Compound  Symmetry  Theory  Result
Nb3Zn2  I4/mmm, no. 139  DFT-PBEsol  c33 194.6 GPa; c44 5.76 GPa; Poisson's ratio (Hill) 0.435
Ru5Au  P4/mmm  hybrid DFT (HSE06)  c33 406.1 GPa; c44 160.9 GPa; Poisson's ratio (Hill) 0.279; longitudinal sound speed in the polycrystalline material 5.942 km/s; polycrystalline transverse sound velocity 3.292 km/s; θ_D from elastic constants 453.5 K